| Formula | Space group | Method | CBM effective mass [m_0] |
|---|---|---|---|
| triclinic Au4S4IBr3 | P1, No. 1 | HSE06+D3(BJ) | 0.40 |